Computed values

1. hexagonal MgHfTe₂ (P6₃/mmc, no. 194): DFT-r2SCAN enthalpy of formation -0.8 eV atom⁻¹
2. TaRu2In (Fm-3m), +2.25% shear strain between [110] and [001]: DFT (LDA) E(ε) − E(0) 3.031 meV atom⁻¹, tangential stress 2.847 GPa